At the r2SCAN+rVV10 level, one Mg atom on free-standing monolayer 1H-MoTe2 with O in place of one Te of the upper face (where it lands from above) (remark: this method missed its lab check) shows a h above the central plane of the sheet of 3.09 Å.